{"formula": "polar orthorhombic (Pca21) ZrO2 with Ge on 6.25% of the cation sites", "case": "clamped to the polar phase's (001) plane at 0% biaxial strain, in its own lowest orientation, one quasi-random Zr30Ge2O64 cell", "xc": "r2SCAN meta-GGA", "remark": "not checked against measurements", "shortest lattice parameter of the pseudocubic cell [Å]": 5.053, "length of the middle pseudocubic axis [Å]": 5.082, "longest pseudocubic lattice parameter [Å]": 5.318}